DFT results

HSEsol predicts that HgCaSr4 [P4/mmm, No. 123] has a C33 of 20.95 GPa, a C44 of 10.36 GPa, a Poisson's ratio ν_H in the Hill approximation of 0.288, a polycrystalline longitudinal elastic wave velocity v_l of 2.709 km s⁻¹, an isotropic aggregate V_S of 1.477 km s⁻¹ and a θ_D from elastic constants of 138.6 K.
HSE predicts that Cu3Rh2 [R-3m, No. 166] has a C33 of 285.1 GPa, a C44 of 62.12 GPa, a Poisson's ratio ν_H in the Hill approximation of 0.301, a polycrystalline longitudinal elastic wave velocity v_l of 5.283 km s⁻¹, an isotropic aggregate V_S of 2.817 km s⁻¹ and a θ_D from elastic constants of 401.1 K.
GGA-PBEsol predicts that AgNaZnSiTe4 [I-4] has a C33 of 59.65 GPa, a C44 of 5.98 GPa, a Poisson's ratio ν_H in the Hill approximation of 0.393, a polycrystalline longitudinal elastic wave velocity v_l of 3.132 km s⁻¹, an isotropic aggregate V_S of 1.313 km s⁻¹ and a θ_D from elastic constants of 141.1 K.
r²SCAN gives Al4Ni2PtIr [I4mm, No. 107] a C33 of 223.5 GPa, a C44 of 120.3 GPa, a Poisson's ratio ν_H in the Hill approximation of 0.352, a polycrystalline longitudinal elastic wave velocity v_l of 5.381 km s⁻¹, an isotropic aggregate V_S of 2.573 km s⁻¹ and a θ_D from elastic constants of 366.5 K.
r²SCAN gives Ga3In3P2As4 [P3m1, No. 156] a C33 of 149.1 GPa, a C44 of 30.82 GPa, a Poisson's ratio ν_H in the Hill approximation of 0.263, a H_V (empirical estimate) of 5.695 GPa, a polycrystalline longitudinal elastic wave velocity v_l of 4.785 km s⁻¹ and an isotropic aggregate V_S of 2.712 km s⁻¹.
r²SCAN gives PbCdCl6 [R-3, No. 148] a C33 of 50.46 GPa, a C44 of 17.50 GPa, a Poisson's ratio ν_H in the Hill approximation of 0.267, a polycrystalline longitudinal elastic wave velocity v_l of 3.192 km s⁻¹, an isotropic aggregate V_S of 1.799 km s⁻¹ and a θ_D from elastic constants of 200.6 K.
GGA-PBEsol predicts that SnZrBa2O6 [P4/mmm, No. 123] has a C33 of 308.4 GPa, a C44 of 88.92 GPa, a Poisson's ratio ν_H in the Hill approximation of 0.245, a polycrystalline longitudinal elastic wave velocity v_l of 6.531 km s⁻¹, an isotropic aggregate V_S of 3.794 km s⁻¹ and a θ_D from elastic constants of 515.9 K.
GGA-PBEsol predicts that wurtzite MgS [P63mc] has a C33 of 77.30 GPa, a C44 of 17.59 GPa, a Poisson's ratio ν_H in the Hill approximation of 0.362, a polycrystalline longitudinal elastic wave velocity v_l of 6.269 km s⁻¹, an isotropic aggregate V_S of 2.916 km s⁻¹ and a θ_D from elastic constants of 346.1 K.
GGA-PBEsol gives AgRaSF [P4/nmm, No. 129] a C33 of 75.28 GPa, a C44 of 32.85 GPa, a Poisson's ratio ν_H in the Hill approximation of 0.308, a polycrystalline longitudinal elastic wave velocity v_l of 3.539 km s⁻¹, an isotropic aggregate V_S of 1.863 km s⁻¹ and a θ_D from elastic constants of 223.4 K.
N12 gives Pb4SnS3Se2 [I4/mmm] a C33 of 121.2 GPa, a C44 of 18.37 GPa, a Poisson's ratio ν_H in the Hill approximation of 0.260, a polycrystalline longitudinal elastic wave velocity v_l of 3.500 km s⁻¹, an isotropic aggregate V_S of 1.992 km s⁻¹ and a θ_D from elastic constants of 219.9 K.
GGA-PBEsol predicts that In3Y6O2 [I4/mmm, No. 139] has a C33 of 107.5 GPa, a C44 of 23.78 GPa, a Poisson's ratio ν_H in the Hill approximation of 0.305, a polycrystalline longitudinal elastic wave velocity v_l of 4.450 km s⁻¹, an isotropic aggregate V_S of 2.356 km s⁻¹ and a θ_D from elastic constants of 272.6 K.
r²SCAN gives LaCaNaBr6 [P3, No. 143] a C33 of 47.47 GPa, a C44 of 21.46 GPa, a Poisson's ratio ν_H in the Hill approximation of 0.317, a polycrystalline longitudinal elastic wave velocity v_l of 3.495 km s⁻¹, an isotropic aggregate V_S of 1.809 km s⁻¹ and a θ_D from elastic constants of 197.8 K.
GGA-PBEsol predicts that AlCr2V3 [P4/mmm, No. 123] has a C33 of 287.5 GPa, a C44 of 43.93 GPa, a Poisson's ratio ν_H in the Hill approximation of 0.348, a polycrystalline longitudinal elastic wave velocity v_l of 6.788 km s⁻¹, an isotropic aggregate V_S of 3.276 km s⁻¹ and a θ_D from elastic constants of 470.7 K.
rev-vdW-DF2 predicts that SbSeBr [P6_3mc, No. 186] has a C33 of 29.19 GPa, a C44 of 10.66 GPa and a Poisson's ratio ν_H in the Hill approximation of 0.268.
GGA-PBEsol predicts that NaSr3Pd [I4mm] has a C33 of 18.19 GPa, a C44 of 7.01 GPa, a Poisson's ratio ν_H in the Hill approximation of 0.258, a polycrystalline longitudinal elastic wave velocity v_l of 2.918 km s⁻¹, an isotropic aggregate V_S of 1.667 km s⁻¹ and a θ_D from elastic constants of 159.6 K.
GGA-PBEsol gives Na5PO4Te [P4/nmm, No. 129] a C33 of 43.16 GPa, a C44 of 19.41 GPa, a Poisson's ratio ν_H in the Hill approximation of 0.292, a polycrystalline longitudinal elastic wave velocity v_l of 4.569 km s⁻¹, an isotropic aggregate V_S of 2.475 km s⁻¹ and a θ_D from elastic constants of 308.6 K.